Simulation summary

Calculations on Lu₂CrTh₃O₁₂ (lutetium chromium thorium oxide) (Cmmm) with r2SCAN, from the elastic constants yield a longitudinal sound velocity v_l (polycrystalline average) of 5.36 km/s, a v_t (polycrystal) of 2.58 km/s and a Debye temperature θ_D calculated from elastic constants of 352 K.

Calculations on GaGeP (P3m1) with r2SCAN, from the elastic constants yield a longitudinal sound velocity v_l (polycrystalline average) of 5.87 km/s, a v_t (polycrystal) of 3.54 km/s and a Debye temperature θ_D calculated from elastic constants of 418 K.